With r²SCAN, we obtain for AlHfSi (#63) a CIELAB lightness L* of 75, a CIELAB a* of 0.00, a b* (CIELAB color) of -5 and a chroma (C*ab) of 5.
Calculations on B2Rh5Zn (#71) with r²SCAN yield a CIELAB lightness L* of 82, a CIELAB a* of 0.00, a b* (CIELAB color) of 4 and a chroma (C*ab) of 4.